HSE predicts that an interstitial nitrogen atom in zinc telluride (ZnTe) (remark: a lower state may be missing; this method missed its lab check) has a highest stable charge state of 1 e. HSE predicts that Cr on Mo's site beside a vacancy of Se in free-standing monolayer 2H-MoSe2 has a most positive stable charge state of 1 e and a most negative thermodynamically stable charge of -1 e. DD-RSH-CAM gives a niobium dopant on a tungsten site in tungstenite (tungsten disulphide) in P63/mmc (remark: this method missed its lab check) a highest stable charge state of 0.00 e and a minimum stable charge q_min of -1 e. r²SCAN+rVV10 with HSE06 band edges predicts that a hafnium dopant on a tin site in alpha-stannous oxide in P4/nmm (remark: a further charge may be stable; this method missed its lab check) has a highest stable charge state of 1 e and a minimum stable charge q_min of 0.00 e. r²SCAN with HSE06 band edges predicts that a chromium dopant on an aluminum site in rhombohedral aluminium fluoride (remark: the carriers may be the host's own; a charge may not be stable; a further charge may be stable; this method missed its lab check) has a highest stable charge state of 2 e. r²SCAN with HSE06 band edges gives an interstitial gold atom in ferroelectric orthorhombic hafnia (remark: a lower state may be missing; the carriers may be the host's own; a charge may not be stable; a further charge may be stable) a highest stable charge state of 4 e. DD-RSH-CAM gives S on O's site in rhombohedral YOF in R-3m (remark: a further charge may be stable) a highest stable charge state of 6 e. r²SCAN with HSE06 band edges gives interstitial Ag in β-Si3N4 in P63/m (remark: a lower state may be missing; a further charge may be stable) a highest stable charge state of 1 e and a minimum stable charge q_min of -3 e.